We ran DFT-LDA on TiNi2Al5 in P2/m and found that its ΔH_f is -0.26 eV atom⁻¹.